Calculated properties

When a neutral missing Cl atom in a sheet of cobaltic chloride (CoCl$_{3}$) (periodic cell with 32 atoms) is calculated with PBEsol (remark: doubtful), the electron affinity is 5.85 eV.

We ran r2SCAN+rVV10 on MoTlOCl$_{4}$ [C2] and found that its average volume per atom is 23.5 Å³ per atom.

When S substituting for O in Y6In2CO [Fm-3m] (1 in 4) is calculated with r2SCAN+D3(BJ)-ATM, the density of electronic states g(E) within roughly 0.4 eV on either side of the Fermi level is 0.402 states/eV per atom.

When V$_{6}$FeIr [Pm$\bar{3}$] is calculated with r²SCAN, the Voigt-Reuss-Hill Poisson ratio ν$_{VRH}$ is 0.288, the isotropic aggregate V$_{P}$ is 6.739 km/s, the aggregate shear-wave velocity V$_{S}$ is 3.677 km/s and the Debye temperature from elastic constants is 520.5 K.

We ran PBEsol on ordered Sr$_{0.75}$Ca$_{0.25}$S [P4/mmm] and found that its E$_{form}$ is -2.20 eV/atom.

When the CoPd$_{5}$ (100) surface [Cmmm] (5.7 Å thick film) is calculated with HSE06 (remark: doubtful: it includes the strain energy of another functional's geometry), the surface energy per unit area is 1.54 J/m².

We ran MACE-MPA-0 (machine-learned potential) on the (010) surface plane of triiron boride (Fe$_{3}$B) [Pnma] (9.8 Å thick film) and found that its surface energy per unit area is 3.09 J/m².

When Rb3TaS2Se2 [Fmm2] is calculated with r²SCAN, the calculated widest band gap in the vicinity of the Fermi level is 2.740 eV and the calculated occupied-unoccupied gap is 2.740 eV.